{"formula": "Bi2Br9Rb3", "sg": "P1", "xc": "r²SCAN with spin-orbit coupling", "r2SCAN VBM valley splitting [meV]": 0.000}
{"formula": "RbSnBi", "sg": "P63mc", "xc": "r²SCAN with spin-orbit coupling", "r2SCAN VBM valley splitting [meV]": 0.000}
{"formula": "Br6CdCs2Mg", "sg": "Fm-3m", "xc": "r²SCAN with spin-orbit coupling", "r2SCAN VBM valley splitting [meV]": 0.000}
{"formula": "1T-S2Ti", "sg": "P-3m1", "xc": "r²SCAN with spin-orbit coupling", "r2SCAN VBM valley splitting [meV]": 0.000}
{"formula": "AgLuSe2", "sg": "P-421m", "xc": "r²SCAN with spin-orbit coupling", "r2SCAN VBM valley splitting [meV]": 0.000}
{"formula": "PbReO4F", "sg": "P21", "xc": "r²SCAN with spin-orbit coupling", "r2SCAN VBM valley splitting [meV]": 6}
{"formula": "H6KPtTl", "sg": "F-43m", "xc": "r²SCAN with spin-orbit coupling", "r2SCAN VBM valley splitting [meV]": 234}
{"formula": "Ge3P3Rh", "sg": "Cm", "xc": "r²SCAN with spin-orbit coupling", "r2SCAN VBM valley splitting [meV]": 10}